formula; system; method; remark; result
gas-phase abstraction reaction of H atoms with SiH₃I to give SiH₃ and HI; -; transition-state theory with Eckart tunneling on PBE0-D3(BJ)//ωB97X-D3(BJ); -; "log10 of the rate constant in cm³ molecule⁻¹ s⁻¹ (100 °C, high-pressure limit) -11.6; log10 of the rate constant in cm³ molecule⁻¹ s⁻¹ (200 °C, high-pressure limit) -11.1; log10 of the rate constant in cm³ molecule⁻¹ s⁻¹ (300 °C, high-pressure limit) -10.9; log10 of the rate constant in cm³ molecule⁻¹ s⁻¹ (400 °C, high-pressure limit) -10.6"
the gas-phase reaction Ru(tmm)(CO)2 + Si(OH)(CH3)(OSiH3)2 → RuH(OSi(CH3)(OSiH3)2)(tmm)(CO)2; "second reactant: a molecular model of a silanol beside a methyl; surface modeled: a low-k organosilicate; tmm: trimethylenemethane"; transition-state theory with Eckart tunneling on PW6B95-D3(BJ)//ωB97X-D3(BJ); "not checked against measurements; in ωB97M-V at 300 °C it's limited by the product's own Gibbs energy, so only an upper bound; the pair has a much lower bound form, so the molecule may stay on the site instead; a species has a lower, rearranged form; needs a change of spin, so may be far slower; a species is a high-lying triplet, not what would really form"; "log10 of the rate constant in cm³ molecule⁻¹ s⁻¹ (100 °C, singlet path, high-pressure limit) -36.5; log10 of the rate constant in cm³ molecule⁻¹ s⁻¹ (200 °C, singlet path, high-pressure limit) -32.0; log10 of the rate constant in cm³ molecule⁻¹ s⁻¹ (300 °C, singlet path, high-pressure limit) -29.0; log10 of the rate constant in cm³ molecule⁻¹ s⁻¹ (400 °C, singlet path, high-pressure limit) -26.8"
protolytic ligand substitution of TiCl₄(g) with HN(CH₃)₂(g) that produces Ti(N(CH₃)₂)Cl₃(g) and releases HCl(g); -; transition-state theory with Eckart tunneling on ωB97M-V//ωB97X-D3(BJ); this method missed its lab check on rates; "log10 of the rate constant in cm³ molecule⁻¹ s⁻¹ (100 °C, high-pressure limit) -20.8; log10 of the rate constant in cm³ molecule⁻¹ s⁻¹ (200 °C, high-pressure limit) -19.4; log10 of the rate constant in cm³ molecule⁻¹ s⁻¹ (300 °C, high-pressure limit) -18.4; log10 of the rate constant in cm³ molecule⁻¹ s⁻¹ (400 °C, high-pressure limit) -17.7"
gas-phase reaction Si(OCH3)3(CH2CH2CH3) + SiF(OH)(OSiH3)2 → Si(OCH3)2(CH2CH2CH3)(OSiF(OSiH3)2) + CH3OH; "second reactant: a molecular model of a silanol beside a fluoride; surface modeled: silica"; transition-state theory with Eckart tunneling on PW6B95-D3(BJ)//ωB97X-D3(BJ); not checked against measurements; "log10 of the rate constant in cm³ molecule⁻¹ s⁻¹ (100 °C, high-pressure limit) -26.1; log10 of the rate constant in cm³ molecule⁻¹ s⁻¹ (200 °C, high-pressure limit) -24.5; log10 of the rate constant in cm³ molecule⁻¹ s⁻¹ (300 °C, high-pressure limit) -23.4; log10 of the rate constant in cm³ molecule⁻¹ s⁻¹ (400 °C, high-pressure limit) -22.6"
gas-phase reaction RuO4 + Si(OH)(OSiH3)3 → RuO3(OSi(OSiH3)3)(OH); "second reactant: a molecular model of a lone silanol; surface modeled: silica"; transition-state theory with Eckart tunneling on ωB97M-V//ωB97X-D3(BJ); not checked against measurements; "log10 of the rate constant in cm³ molecule⁻¹ s⁻¹ (100 °C, high-pressure limit) -31.4; log10 of the rate constant in cm³ molecule⁻¹ s⁻¹ (200 °C, high-pressure limit) -28.0; log10 of the rate constant in cm³ molecule⁻¹ s⁻¹ (300 °C, high-pressure limit) -25.8; log10 of the rate constant in cm³ molecule⁻¹ s⁻¹ (400 °C, high-pressure limit) -24.3"
gas-phase protolysis WH2Cp2 + HCOOH → WH2(HCOO)Cp + CpH; -; transition-state theory with Eckart tunneling on PW6B95-D3(BJ)//ωB97X-D3(BJ); the same calculation in ωB97M-V missed its lab check on rates; "log10 of the rate constant in cm³ molecule⁻¹ s⁻¹ (100 °C, high-pressure limit) -32.8; log10 of the rate constant in cm³ molecule⁻¹ s⁻¹ (200 °C, high-pressure limit) -28.9; log10 of the rate constant in cm³ molecule⁻¹ s⁻¹ (300 °C, high-pressure limit) -26.4; log10 of the rate constant in cm³ molecule⁻¹ s⁻¹ (400 °C, high-pressure limit) -24.5"
gas-phase silylation Al(CH3CH(CH3)O)(CH3)2 + Si2H6 → Al(SiH3)(CH3)2 + SiH3OCH(CH3)2; -; transition-state theory with Eckart tunneling on PBE0-D3(BJ)//ωB97X-D3(BJ); not checked against measurements; "log10 of the rate constant in cm³ molecule⁻¹ s⁻¹ (100 °C, high-pressure limit) -20.9; log10 of the rate constant in cm³ molecule⁻¹ s⁻¹ (200 °C, high-pressure limit) -19.8; log10 of the rate constant in cm³ molecule⁻¹ s⁻¹ (300 °C, high-pressure limit) -19.1; log10 of the rate constant in cm³ molecule⁻¹ s⁻¹ (400 °C, high-pressure limit) -18.6"
gas-phase reaction HfCp2Cl2 + Si(NH2)3 → HfCp2Cl + SiCl(NH2)3; "second reactant: a molecular model of a K centre, which is a threefold Si with an unpaired electron; surface modeled: silicon nitride"; transition-state theory with Eckart tunneling on r2SCAN-D4//ωB97X-D3(BJ); "not checked against measurements; a far lower saddle may exist; another path may be far faster; strong spin-orbit coupling is left out"; "log10 of the rate constant in cm³ molecule⁻¹ s⁻¹ (100 °C, high-pressure limit) -16.0; log10 of the rate constant in cm³ molecule⁻¹ s⁻¹ (200 °C, high-pressure limit) -16.0; log10 of the rate constant in cm³ molecule⁻¹ s⁻¹ (300 °C, high-pressure limit) -15.9; log10 of the rate constant in cm³ molecule⁻¹ s⁻¹ (400 °C, high-pressure limit) -15.9"
Zn(C₂H₅)₂ + OH → Zn(CH₃CH)(C₂H₅) + H₂O (abstraction, gas phase); -; transition-state theory with Eckart tunneling on CCSD(T)//ωB97X-D3(BJ); "this method's rates of abstraction were about tenfold off measurements; in ωB97M-V at 300 °C it's limited by collisions, so only an upper bound; overstated, as the saddle lies below the reactants; its basis overbinds saddles with such heavy atoms, so the barrier is probably too low"; "log10 of the rate constant in cm³ molecule⁻¹ s⁻¹ (100 °C, high-pressure limit) -9.2; log10 of the rate constant in cm³ molecule⁻¹ s⁻¹ (200 °C, high-pressure limit) -9.2; log10 of the rate constant in cm³ molecule⁻¹ s⁻¹ (300 °C, high-pressure limit) -9.2; log10 of the rate constant in cm³ molecule⁻¹ s⁻¹ (400 °C, high-pressure limit) -9.3"
the gas-phase silylation Co(tmeda)Cl2 + Si2H6 → Co(tmeda)(SiH3)Cl + SiH3Cl; tmeda: tetramethylethylenediamine; transition-state theory with Eckart tunneling on ωB97M-V//ωB97X-D3(BJ); not checked against measurements; "log10 of the rate constant in cm³ molecule⁻¹ s⁻¹ (100 °C, high-pressure limit) -33.8; log10 of the rate constant in cm³ molecule⁻¹ s⁻¹ (200 °C, high-pressure limit) -30.0; log10 of the rate constant in cm³ molecule⁻¹ s⁻¹ (300 °C, high-pressure limit) -27.4; log10 of the rate constant in cm³ molecule⁻¹ s⁻¹ (400 °C, high-pressure limit) -25.6"
the gas-phase reaction HfCpCl3 + Si(NH2)4 → Hf(NH2)CpCl2 + SiCl(NH2)3; "second reactant: a molecular model of an amino group; surface modeled: silicon nitride"; transition-state theory with Eckart tunneling on PBE0-D3(BJ)//ωB97X-D3(BJ); "not checked against measurements; the pair has a much lower bound form, so the molecule may stay on the site instead; another of the model's groups binds in the highest saddle, which may lie too low; overstated, as the saddle lies below the reactants"; "log10 of the rate constant in cm³ molecule⁻¹ s⁻¹ (100 °C, high-pressure limit) -14.8; log10 of the rate constant in cm³ molecule⁻¹ s⁻¹ (200 °C, high-pressure limit) -14.8; log10 of the rate constant in cm³ molecule⁻¹ s⁻¹ (300 °C, high-pressure limit) -15.2; log10 of the rate constant in cm³ molecule⁻¹ s⁻¹ (400 °C, high-pressure limit) -15.5"
gas-phase reaction CH3C(O)OH + SiF(OSiH3)3 → HF + Si(OSiH3)3(OC(O)(CH3)); "second reactant: a molecular model of a fluoride; surface modeled: silica"; transition-state theory with Eckart tunneling on PBE0-D3(BJ)//ωB97X-D3(BJ); not checked against measurements; "log10 of the rate constant in cm³ molecule⁻¹ s⁻¹ (100 °C, high-pressure limit) -23.1; log10 of the rate constant in cm³ molecule⁻¹ s⁻¹ (200 °C, high-pressure limit) -21.6; log10 of the rate constant in cm³ molecule⁻¹ s⁻¹ (300 °C, high-pressure limit) -20.6; log10 of the rate constant in cm³ molecule⁻¹ s⁻¹ (400 °C, high-pressure limit) -19.8"
gas-phase reaction SiCl3(CH2CH2CH3) + SiH3OSiOSiH3 → SiCl(OSiH3)2(SiCl2(CH2CH2CH3)); "second reactant: a molecular model of a twofold Si, which is a silylene; surface modeled: silica"; transition-state theory with Eckart tunneling on PBE0-D3(BJ)//ωB97X-D3(BJ); not checked against measurements; "log10 of the rate constant in cm³ molecule⁻¹ s⁻¹ (100 °C, high-pressure limit) -20.9; log10 of the rate constant in cm³ molecule⁻¹ s⁻¹ (200 °C, high-pressure limit) -19.8; log10 of the rate constant in cm³ molecule⁻¹ s⁻¹ (300 °C, high-pressure limit) -19.1; log10 of the rate constant in cm³ molecule⁻¹ s⁻¹ (400 °C, high-pressure limit) -18.6"
reaction of AlH(CH₃)₂ with CH₃OH to form Al(CH₃O)(CH₃)₂ and H₂ in the gas phase; -; transition-state theory with Eckart tunneling on PW6B95-D3(BJ)//ωB97X-D3(BJ); "the same calculation in ωB97M-V missed its lab check on rates; overstated, as the saddle lies below the reactants"; "log10 of the rate constant in cm³ molecule⁻¹ s⁻¹ (100 °C, high-pressure limit) -10.1; log10 of the rate constant in cm³ molecule⁻¹ s⁻¹ (200 °C, high-pressure limit) -10.9; log10 of the rate constant in cm³ molecule⁻¹ s⁻¹ (300 °C, high-pressure limit) -11.4; log10 of the rate constant in cm³ molecule⁻¹ s⁻¹ (400 °C, high-pressure limit) -11.8"
gas-phase reaction MoH2Cp2 + SiH3NHSiH3 → MoH(N(SiH3)2)Cp2 + H2; "second reactant: a molecular model of an imide bridge; surface modeled: silicon nitride"; transition-state theory with Eckart tunneling on r2SCAN-D4//ωB97X-D3(BJ); not checked against measurements; "log10 of the rate constant in cm³ molecule⁻¹ s⁻¹ (100 °C, high-pressure limit) -45.5; log10 of the rate constant in cm³ molecule⁻¹ s⁻¹ (200 °C, high-pressure limit) -39.1; log10 of the rate constant in cm³ molecule⁻¹ s⁻¹ (300 °C, high-pressure limit) -34.8; log10 of the rate constant in cm³ molecule⁻¹ s⁻¹ (400 °C, high-pressure limit) -31.8"
the gas-phase ligand exchange Ir(C2H4)2Cp + AlCl3 → Ir(C2H4)2Cl + AlCpCl2; -; transition-state theory with Eckart tunneling on ωB97M-V//ωB97X-D3(BJ); "not checked against measurements; in ωB97M-V at 300 °C it's limited by the products' separation, so only an upper bound; a lower saddle may exist; the pair may be trapped as a complex"; "log10 of the rate constant in cm³ molecule⁻¹ s⁻¹ (100 °C, high-pressure limit) -32.3; log10 of the rate constant in cm³ molecule⁻¹ s⁻¹ (200 °C, high-pressure limit) -27.1; log10 of the rate constant in cm³ molecule⁻¹ s⁻¹ (300 °C, high-pressure limit) -23.8; log10 of the rate constant in cm³ molecule⁻¹ s⁻¹ (400 °C, high-pressure limit) -21.4"
ZrCl₄ + Zn(C₂H₅)₂ → Zr(C₂H₅)Cl₃ + Zn(C₂H₅)Cl (gas-phase ligand exchange); -; transition-state theory with Eckart tunneling on ωB97M-V//ωB97X-D3(BJ); "not checked against measurements; overstated, as the saddle lies below the reactants"; "log10 of the rate constant in cm³ molecule⁻¹ s⁻¹ (100 °C, high-pressure limit) -13.2; log10 of the rate constant in cm³ molecule⁻¹ s⁻¹ (200 °C, high-pressure limit) -13.7; log10 of the rate constant in cm³ molecule⁻¹ s⁻¹ (300 °C, high-pressure limit) -13.9; log10 of the rate constant in cm³ molecule⁻¹ s⁻¹ (400 °C, high-pressure limit) -14.1"
reaction of RhCl₃ with HCOOH to form Rh(HCOO)Cl₂ and HCl in the gas phase; -; transition-state theory with Eckart tunneling on CCSD(T)//ωB97X-D3(BJ); "the same calculation in ωB97M-V missed its lab check on rates; a ground state's spin is unsure; needs a change of spin, so may be far slower; overstated, as the saddle lies below the reactants; its basis overbinds saddles with such heavy atoms, so the barrier is probably too low"; "log10 of the rate constant in cm³ molecule⁻¹ s⁻¹ (100 °C, singlet path, high-pressure limit) -12.9; log10 of the rate constant in cm³ molecule⁻¹ s⁻¹ (200 °C, singlet path, high-pressure limit) -13.2; log10 of the rate constant in cm³ molecule⁻¹ s⁻¹ (300 °C, singlet path, high-pressure limit) -13.4; log10 of the rate constant in cm³ molecule⁻¹ s⁻¹ (400 °C, singlet path, high-pressure limit) -13.5"
the gas-phase protolysis HfCl4 + CH3OH → Hf(CH3O)Cl3 + HCl; -; transition-state theory with Eckart tunneling on CCSD(T)//ωB97X-D3(BJ); "the same calculation in ωB97M-V missed its lab check on rates; its basis overbinds saddles with such heavy atoms, so the barrier is probably too low"; "log10 of the rate constant in cm³ molecule⁻¹ s⁻¹ (100 °C, high-pressure limit) -13.6; log10 of the rate constant in cm³ molecule⁻¹ s⁻¹ (200 °C, high-pressure limit) -13.7; log10 of the rate constant in cm³ molecule⁻¹ s⁻¹ (300 °C, high-pressure limit) -13.6; log10 of the rate constant in cm³ molecule⁻¹ s⁻¹ (400 °C, high-pressure limit) -13.6"
gas-phase reaction MoOF4 + Si(OH)2(OSiH3)2 → Mo(OSi(OH)(OSiH3)2)(OH)F4; "second reactant: a molecular model of a geminal silanol; surface modeled: silica"; transition-state theory with Eckart tunneling on PBE0-D3(BJ)//ωB97X-D3(BJ); not checked against measurements; "log10 of the rate constant in cm³ molecule⁻¹ s⁻¹ (100 °C, high-pressure limit) -26.9; log10 of the rate constant in cm³ molecule⁻¹ s⁻¹ (200 °C, high-pressure limit) -24.8; log10 of the rate constant in cm³ molecule⁻¹ s⁻¹ (300 °C, high-pressure limit) -23.3; log10 of the rate constant in cm³ molecule⁻¹ s⁻¹ (400 °C, high-pressure limit) -22.3"
gas-phase abstraction Ru(C6H6)(chd) + Cl → Ru(cyclo[CH2CHCHCHCHCH])(C6H6) + HCl; chd: 1,3-cyclohexadiene; transition-state theory with Eckart tunneling on ωB97M-V//ωB97X-D3(BJ); "not checked against measurements; in ωB97M-V at 300 °C it's limited by collisions, so only an upper bound; overstated, as the saddle lies below the reactants"; "log10 of the rate constant in cm³ molecule⁻¹ s⁻¹ (100 °C, high-pressure limit) -9.4; log10 of the rate constant in cm³ molecule⁻¹ s⁻¹ (200 °C, high-pressure limit) -9.4; log10 of the rate constant in cm³ molecule⁻¹ s⁻¹ (300 °C, high-pressure limit) -9.3; log10 of the rate constant in cm³ molecule⁻¹ s⁻¹ (400 °C, high-pressure limit) -9.3"
SiHCl₃ + SiH₂Cl₂ → SiCl₄ + SiH₃Cl (gas-phase ligand exchange); -; transition-state theory with Eckart tunneling on PW6B95-D3(BJ)//ωB97X-D3(BJ); not checked against measurements; "log10 of the rate constant in cm³ molecule⁻¹ s⁻¹ (100 °C, high-pressure limit) -39.6; log10 of the rate constant in cm³ molecule⁻¹ s⁻¹ (200 °C, high-pressure limit) -34.4; log10 of the rate constant in cm³ molecule⁻¹ s⁻¹ (300 °C, high-pressure limit) -30.9; log10 of the rate constant in cm³ molecule⁻¹ s⁻¹ (400 °C, high-pressure limit) -28.5"
gas-phase reaction Hf(CH3O)3Cp + HOSiH2OSiH2OH → Hf(OSiH2OSiH2OH)(CH3O)2Cp + CH3OH; "second reactant: a molecular model of a pair of neighbouring silanols; surface modeled: silica"; transition-state theory with Eckart tunneling on r2SCAN-D4//ωB97X-D3(BJ); "not checked against measurements; a proton relay through the neighboring OH wasn't searched, and can be far lower; overstated, as the saddle lies below the reactants"; "log10 of the rate constant in cm³ molecule⁻¹ s⁻¹ (100 °C, high-pressure limit) -10.1; log10 of the rate constant in cm³ molecule⁻¹ s⁻¹ (200 °C, high-pressure limit) -11.7; log10 of the rate constant in cm³ molecule⁻¹ s⁻¹ (300 °C, high-pressure limit) -12.8; log10 of the rate constant in cm³ molecule⁻¹ s⁻¹ (400 °C, high-pressure limit) -13.5"
the gas-phase abstraction Co(tmeda)Cl2 + H → Co(tmeda)Cl + HCl; tmeda: tetramethylethylenediamine; transition-state theory with Eckart tunneling on ωB97M-V//ωB97X-D3(BJ); "not checked against measurements; in ωB97M-V at 300 °C it's limited by collisions, so only an upper bound; overstated, as the saddle lies below the reactants"; "log10 of the rate constant in cm³ molecule⁻¹ s⁻¹ (100 °C, high-pressure limit) -8.7; log10 of the rate constant in cm³ molecule⁻¹ s⁻¹ (200 °C, high-pressure limit) -8.6; log10 of the rate constant in cm³ molecule⁻¹ s⁻¹ (300 °C, high-pressure limit) -8.6; log10 of the rate constant in cm³ molecule⁻¹ s⁻¹ (400 °C, high-pressure limit) -8.6"